When tetragonal La-Ti-Pt-Al compound LaTi₂PtAl₅ (I4mm, No. 107) is calculated with r2SCAN meta-GGA, the volumetric mass density is 5.67 g/cc, the formation energy with respect to competing phases is 38 meV/atom, the cohesive energy is 4.78 eV atom⁻¹ and the DOS(EF) is 0.49 per eV per atom. We ran DFT (PBE) on LiBeB (P21/m) and found that its volumetric mass density is 1.42 g/cc, its formation energy with respect to competing phases is -13 meV/atom, its cohesive energy is 3.99 eV atom⁻¹ and its DOS(EF) is 0.11 per eV per atom. When VRuAs (Pnma) is calculated with r2SCAN meta-GGA, the volumetric mass density is 8.60 g/cc, the formation energy with respect to competing phases is 18 meV/atom, the cohesive energy is 5.06 eV atom⁻¹ and the DOS(EF) is 0.14 per eV per atom. When rhombohedral V₉As (vanadium arsenide) (R3̄m, No. 166) is calculated with DFT (PBEsol), the volumetric mass density is 6.85 g/cc and the DOS(EF) is 1.18 per eV per atom. We ran r2SCAN+U on rhombohedral Zn₂FeCr₃O₈ (zinc iron chromium oxide) (R3̄m, No. 166) and found that its volumetric mass density is 5.35 g/cc and its formation energy with respect to competing phases is 1 meV/atom. When tetragonal Th₂Po (P4/nmm, No. 129) is calculated with r2SCAN+rVV10, the volumetric mass density is 11.59 g/cc, the formation energy with respect to competing phases is 222 meV/atom, the cohesive energy is 5.45 eV atom⁻¹ and the DOS(EF) is 1.21 per eV per atom. When hexagonal TiVS₂ (titanium vanadium sulfide) (P6₃/mmc, No. 194) is calculated with r2SCAN meta-GGA, the volumetric mass density is 4.47 g/cc, the cohesive energy is 5.25 eV atom⁻¹ and the DOS(EF) is 0.18 per eV per atom. We ran r2SCAN meta-GGA on orthorhombic YPaW₂N₆ (yttrium protactinium tungsten nitride) (Imm2, No. 44) and found that its volumetric mass density is 10.71 g/cc, its cohesive energy is 6.70 eV atom⁻¹ and its DOS(EF) is 0.37 per eV per atom. We ran r2SCAN meta-GGA on BaCoO2 (Cmce) and found that its volumetric mass density is 6.01 g/cc, its formation energy with respect to competing phases is 35 meV/atom and its cohesive energy is 5.09 eV atom⁻¹. When NaC (I41/acd) is calculated with DFT (PBE), the volumetric mass density is 1.60 g/cc and the cohesive energy is 4.25 eV atom⁻¹. Experimentally, it has a density of 1.6 g/cm³ (X-ray). We ran DFT (PBE) on rhombohedral ZrBH (R3̄m, No. 166) and found that its volumetric mass density is 5.88 g/cc, its formation energy with respect to competing phases is 13 meV/atom, its cohesive energy is 5.69 eV atom⁻¹ and its DOS(EF) is 0.14 per eV per atom. We ran r2SCAN+U on monoclinic CsCoFeF₆ (cesium cobalt iron fluoride) (C2/m, No. 12) and found that its volumetric mass density is 4.20 g/cc and its formation energy with respect to competing phases is -13 meV/atom. We ran r2SCAN meta-GGA on tetragonal Cu₅ZnO₈ (copper zinc oxide) (I4̄m2, No. 119) and found that its volumetric mass density is 6.06 g/cc and its cohesive energy is 3.90 eV atom⁻¹. When monoclinic Cs₂K₂OsO₄ (cesium potassium osmium oxide) (C2/m, No. 12) is calculated with r2SCAN meta-GGA, the volumetric mass density is 5.00 g/cc and the cohesive energy is 3.92 eV atom⁻¹. We ran r2SCAN+rVV10 on orthorhombic LiHo(CN₂)₂ (Pnma, No. 62) and found that its volumetric mass density is 3.97 g/cc. When tetragonal Th₂Mn₃C₂As₂ (I4/mmm, No. 139) is calculated with r2SCAN meta-GGA, the volumetric mass density is 8.64 g/cc, the formation energy with respect to competing phases is 121 meV/atom, the cohesive energy is 5.36 eV atom⁻¹ and the DOS(EF) is 0.48 per eV per atom.